We ran r2SCAN on Sc3TaNb2C6 in C2/m and found that its ħω_p (intraband, unscreened) is 3.52 eV, its minimum unscreened plasma energy over polarizations is 3.38 eV, its lowest plasmon excitation energy is 21.55 eV, its total solar absorptance of an opaque surface is 50 %, its luminous transmittance of a 10 nm thick film is 30 % and its hyperbolic window width is 0.00 eV. When KGdSiS$_{4}$ in P2$_{1}$ is calculated with r2SCAN+rVV10, the magnitude of C$_{Q}$(Gd) is 239 MHz, the highest ν$_{NQR}$(Gd) is 135 MHz, the main component V$_{zz}$ of the EFG tensor at Si is -1.13 ×10²¹ V/m² and the quadrupole asymmetry parameter for silicon is 0.49. When the yttrium copper sulfide YCuS$_{2}$ in P2/m is calculated with r2SCAN, the main component V$_{zz}$ of the EFG tensor at Cu is 1.08 ×10²¹ V/m², the quadrupole asymmetry parameter for copper is 0.34, the magnitude of C$_{Q}$(Cu) is 5.75 MHz and the highest ν$_{NQR}$(Cu) is 2.93 MHz. When intermetallic YSc$_{2}$Mg in P4/mmm is calculated with r2SCAN, the main component V$_{zz}$ of the EFG tensor at Y is -2.55 ×10²¹ V/m², the quadrupole asymmetry parameter for yttrium is 0.00, the main component V$_{zz}$ of the EFG tensor at Sc is 1.08 ×10²¹ V/m², the quadrupole asymmetry parameter for scandium is 0.00, the magnitude of C$_{Q}$(Sc) is 5.75 MHz and the highest ν$_{NQR}$(Sc) is 1.23 MHz. When gadolinium sulfofluoride (GdSF) in P4/nmm is calculated with r2SCAN, the avg. spin mag. moment per Gd (own + induced) is 7 Bohr magnetons. We ran r2SCAN+U on Mn$_{6}$OF$_{11}$ in C2 and found that its ∂E$_{g}$/∂p is -3.6 meV/GPa, its calculated volume deformation potential of the band gap a$_{V}$ is 0.37 eV, its d ln μ/d ln V of the magnetic moment μ is 0.07 and its inverse volume compressibility is 102 GPa. When defect pyrochlore PbTcO$_{3}$ is calculated with r2SCAN, the average Pb Bader charge is 1.10 e, the average Tc Bader charge is 2.27 e and the average O Bader charge is -1.12 e. We ran r2SCAN on the yttrium gold gallium oxide Y$_{4}$AuGaO in Cmcm and found that its CIELAB lightness L* is 77, its CIE 1976 a* coordinate is 1, its b* coordinate in CIELAB colour space is 4 and its C*$_{ab}$ is 4. We ran r2SCAN on intermetallic Mg$_{6}$AuGa in I4/mmm and found that its minimum Mg–Au interatomic distance is 2.87 Å, its minimum Mg–Ga interatomic distance is 2.87 Å and its minimum Mg–Mg interatomic distance is 2.99 Å. We ran r2SCAN on the calcium copper silver arsenide Ca$_{2}$Cu$_{3}$AgAs$_{4}$ in P$\bar{4}$m2 and found that its small-sphere absorption in water over the 400–700 nm range is 17 μm²/μm³ and its small-sphere absorption in water over the 700–1350 nm range is 7.7 μm²/μm³. When Na$_{2}$MnGeCl$_{6}$ in R3 is calculated with HSE06, the calculated energy gap is 4.26 eV. We ran r2SCAN on intermetallic TbCuIn in P$\bar{6}$2m and found that its CIELAB lightness L* is 77, its CIE 1976 a* coordinate is -1, its b* coordinate in CIELAB colour space is 3 and its C*$_{ab}$ is 4. We ran r2SCAN on intermetallic EuIrIn$_{4}$ in Cmcm and found that its real part of the dielectric constant at a wavelength of 633 nm is -4.6 and its ε$_{2}$ at 633 nm is 18. We ran r2SCAN+rVV10 on Ba4P2S in Fd-3m and found that its ratio of bulk to shear moduli (K/G) is 5.77, its speed of longitudinal sound waves is 3.20 km/s, its shear wave velocity is 1.20 km/s, its average sound velocity is 1.36 km/s, its Debye temperature (Θ$_{D}$) is 117 K and its minimum lattice contribution to the thermal conductivity is 0.26 W m⁻¹ K⁻¹. We ran r2SCAN on Ba2HfIrO6 in Fm-3m and found that its imaginary part of the interband dielectric function at 3 eV is 1.6 and its imaginary part of the interband dielectric function at 5 eV is 4.1. We ran r2SCAN on intermetallic Y$_{2}$Rh$_{3}$Pt in R$\bar{3}$m and found that its Y 4d partial density of states at the Fermi level per eV per Y atom is 0.51, its Rh 4d partial density of states at the Fermi level per eV per Rh atom is 0.65 and its Pt 5d partial density of states at the Fermi level per eV per Pt atom is 0.41. When Rb$_{2}$CdBr$_{2}$Cl$_{2}$ in I4/mmm is calculated with HSE06, the calculated energy gap is 4.11 eV. We ran r2SCAN on CsSiH$_{5}$ in Imma and found that its avg. Bader vol. (Cs) is 37.0 Å^3, its avg. Bader vol. (Si) is 5.3 Å^3 and its avg. Bader vol. (H) is 11.6 Å^3. We ran r2SCAN on intermetallic La$_{2}$PdAg in P2$_{1}$/m and found that its avg. Bader vol. (La) is 24.9 Å^3, its avg. Bader vol. (Pd) is 29.7 Å^3 and its avg. Bader vol. (Ag) is 29.2 Å^3. When Y$_{2}$GeSi in Pmc2$_{1}$ is calculated with r2SCAN, the Y 4d partial density of states at the Fermi level per eV per Y atom is 0.64, the Ge 4s partial density of states at the Fermi level per eV per Ge atom is 0.011, the Ge 4p partial density of states at the Fermi level per eV per Ge atom is 0.15 and the Si 3p partial density of states at the Fermi level per eV per Si atom is 0.15. We ran r2SCAN on lanthanum hexaboride (LaB$_{6}$) in Pm$\bar{3}$m and found that its per-atom electron population of the occupied La(5d) states is 1.6, its normalized first moment of the occupied La 5d projected density of states about E$_{F}$ is -4.79 eV, its per-atom electron population of the occupied La(4f) states is 0.3, its normalized first moment of the occupied La 4f projected density of states about E$_{F}$ is -2.53 eV, its per-atom electron population of the occupied B(2p) states is 2.4 and its normalized first moment of the occupied B 2p projected density of states about E$_{F}$ is -5.76 eV. We ran r2SCAN on the barium aluminum silicide BaAlSi in P$\bar{6}$m2 and found that its electronic density of states at the Fermi level N(E$_{F}$) is 0.46 per eV per atom. When Y3MgCu4 in R-3m is calculated with r2SCAN, the ΔE$_{f}$ is -0.18 eV atom⁻¹. We ran r2SCAN on the strontium gallium germanide SrGa$_{2}$Ge$_{2}$ in Pnma and found that its Sr 4d partial density of states at the Fermi level per eV per Sr atom is 0.056, its Ga 4s partial density of states at the Fermi level per eV per Ga atom is 0.036, its Ga 4p partial density of states at the Fermi level per eV per Ga atom is 0.066, its Ge 4s partial density of states at the Fermi level per eV per Ge atom is 0.021 and its Ge 4p partial density of states at the Fermi level per eV per Ge atom is 0.17.